DFT results

Compound & Space group & Functional & Result \\
\hline
BeZn$_{3}$SSe$_{3}$ & Cm & PET-OMat-S (machine-learned potential) & wavenumber of the lowest-lying optical phonon at the Brillouin zone centre (negative if imaginary) 60.60 cm⁻¹ \\
W$_{2}$RuAg & P4/mmm & r2SCAN-L & ΔE$_{f}$ 0.47 eV per atom \\